* SiGe (F-43m) with Bi on 6.25% of the Si sites (1.5×10²¹ cm⁻³), ordered alloy, periodic array of neutral dopants, at the undoped r2SCAN lattice, no spin-orbit coupling: r²SCAN (remark: the same calculation in HSE06 missed its lab check) calculated ΔE_g on doping (host-like band edges) -0.089 eV
* ZnO (P63mc) at a doping level of 1.2×10²¹ cm⁻³ (2.78% substitution of Zn by Be), periodic dopants in the neutral charge state, lattice vectors of the r2SCAN-relaxed undoped host, spin-orbit effects omitted: TASK on r2SCAN geometries (remark: the same calculation in HSE06 missed its lab check) calculated ΔE_g on doping (host-like band edges) 0.059 eV
* crystalline GaAs (F-43m) containing 6.25 Be_Ga impurities per hundred Ga sites (1.4×10²¹ cm⁻³), periodic dopants in the neutral charge state, lattice vectors of the r2SCAN-relaxed undoped host, spin-orbit effects omitted: r²SCAN (remark: the same calculation in HSE06 missed its lab check) calculated ΔE_g on doping (host-like band edges) 0.077 eV
* 3C-SiC:Al (F-43m, [Al] = 1.5×10²¹ cm⁻³, 3.12% of Si sites), periodic dopants in the neutral charge state, lattice vectors of the r2SCAN-relaxed undoped host, spin-orbit effects omitted: r²SCAN (remark: the same calculation in HSE06 missed its lab check) calculated ΔE_g on doping (host-like band edges) -0.014 eV
* SiGe (F-43m) with P on 1.56% of the Ge sites (3.7×10²⁰ cm⁻³), ordered alloy, periodic array of neutral dopants, at the undoped r2SCAN lattice, no spin-orbit coupling: TASK on r2SCAN geometries (remark: the same calculation in HSE06 missed its lab check) calculated ΔE_g on doping (host-like band edges) -0.029 eV
* β-Ga2O3 (C2/m) with Se on 2.78% of the O sites (1.6×10²¹ cm⁻³), periodic array of neutral dopants, site beside 3 Ga (1 of them tetrahedral), at the undoped r2SCAN lattice, no spin-orbit coupling: r²SCAN (remark: the same calculation in HSE06 missed its lab check; other states lie between the host-like edges) calculated ΔE_g on doping (host-like band edges) 0.263 eV
* F-43m SiGe host with indium incorporated at 3.7% of the germanium lattice positions (8.7×10²⁰ cm⁻³), ordered alloy supercell, periodic charge-neutral doping, pristine r2SCAN lattice constants, SOC not included: HSE06 on r2SCAN geometries (remark: this method missed its lab check) calculated ΔE_g on doping (host-like band edges) -0.201 eV
* heavily carbon-doped germanium (Fd-3m, 3.12% of sites substituted, 1.4×10²¹ cm⁻³), non-SOC calculation, ordered array of neutral impurities, host at its undoped r2SCAN lattice constants, conduction band edge defined at L: TASK on r2SCAN geometries (remark: the same calculation in HSE06 missed its lab check; other states lie between the host-like edges; the band edge that is followed isn't the host's outermost in this method) calculated ΔE_g on doping (host-like band edges) -0.151 eV
* InGaZnO4 (R3m) with Lu on 25% of the In sites (3.1×10²¹ cm⁻³), crystal with Ga and Zn in separate layers, periodic array of neutral dopants, at the undoped r2SCAN lattice, no spin-orbit coupling: LAK on r2SCAN geometries (remark: the same calculation in HSE06 missed its lab check) calculated ΔE_g on doping (host-like band edges) 0.277 eV
* hexagonal 2H-WS2 (P63/mmc) with W sites 4.17% occupied by Ta (7.7×10²⁰ dopants/cm³), neutral dopants periodically arranged in the layered bulk, cell fixed to the undoped r2SCAN+rVV10 one, spin-orbit interaction omitted: LAK on r2SCAN+rVV10 geometries (remark: the same calculation in HSE06 missed its lab check) calculated ΔE_g on doping (host-like band edges) -0.052 eV
* P-4m2 Si3Ge with 3.8×10²⁰ B atoms/cm³ occupying 3.12% of the Ge positions, ordered alloy supercell, periodic charge-neutral doping, pristine r2SCAN lattice constants, SOC not included: LAK on r2SCAN geometries (remark: the same calculation in HSE06 missed its lab check) calculated ΔE_g on doping (host-like band edges) 0.003 eV
* P-4m2 Si3Ge with 7.5×10²⁰ In atoms/cm³ occupying 2.08% of the Si positions, ordered alloy, periodic array of neutral dopants, site beside 2 Si and 2 Ge, at the undoped r2SCAN lattice, site symmetry mm2, no spin-orbit coupling: TASK on r2SCAN geometries (remark: the same calculation in HSE06 missed its lab check; another form is close in energy, and other methods may prefer it) calculated ΔE_g on doping (host-like band edges) -0.118 eV
* SnO2 (space group P42/mnm) with 3.12% of the Sn atoms replaced by W (8.6×10²⁰ cm⁻³), periodic dopants in the neutral charge state, lattice vectors of the r2SCAN-relaxed undoped host, spin-orbit effects omitted: LAK on r2SCAN geometries (remark: the same calculation in HSE06 missed its lab check) calculated ΔE_g on doping (host-like band edges) 0.082 eV
* 3C-SiC (F-43m) with B on 3.12% of the Si sites (1.5×10²¹ cm⁻³), periodic array of neutral dopants, at the undoped r2SCAN lattice, no spin-orbit coupling: TASK on r2SCAN geometries (remark: the same calculation in HSE06 missed its lab check) calculated ΔE_g on doping (host-like band edges) -0.022 eV
* InGaZnO4 (R3m) containing 1.4×10²¹ cm⁻³ of Ti_Zn defects (11.1% of Zn sites), gallium and zinc occupying different crystal layers, neutral dopant superlattice, r2SCAN cell parameters of the undoped host, SOC excluded: TASK on r2SCAN geometries (remark: the same calculation in HSE06 missed its lab check) calculated ΔE_g on doping (host-like band edges) 0.143 eV
* bulk Ge (Fd-3m) containing Bi_Ge defects at a site fraction of 1.85% (8.1×10²⁰ cm⁻³), non-SOC calculation, ordered array of neutral impurities, host at its undoped r2SCAN lattice constants, conduction band edge defined at L: HSE06 on r2SCAN geometries (remark: this method missed its lab check; the band edge that is followed isn't the host's outermost in this method) calculated ΔE_g on doping (host-like band edges) -0.073 eV